With RPA@r2SCAN, we obtain for monoclinic PtNb4 (No. 12) a heat of formation of -0.24 eV/atom.
Calculations on fluorite-type lutetium dihydride with LAK yield a heat of formation of -0.73 eV/atom. When it is measured, the formation enthalpy is -208 kJ/mol, or -0.719 eV/atom.
With optB86b-vdW, we obtain for monoclinic CdCu2SiSTe2Se (No. 8) (remark: doubtful: it includes the strain energy of another functional's geometry) a heat of formation of -0.26 eV/atom.
Calculations on orthorhombic Sn2BaF6 (No. 71) with PET-MAD-S 1.6 (machine-learned potential) yield a heat of formation of -2.95 eV/atom.
Calculations on orthorhombic PtSrO3 (No. 63) with N12 (remark: doubtful: it includes the strain energy of another functional's geometry) yield a heat of formation of -1.46 eV/atom.
With r2SCAN, we obtain for Au4Al2Sn3BiSb2 (I-42m) a heat of formation of -0.03 eV/atom.
Calculations on rhombohedral RbS3Br (No. 160) with PBEsol+D3(BJ) (remark: doubtful: it includes the strain energy of another functional's geometry) yield a heat of formation of -0.49 eV/atom.
Calculations on cubic Ba3GeO5 (No. 215) with WC (remark: doubtful: it includes the strain energy of another functional's geometry) yield a heat of formation of -2.49 eV/atom.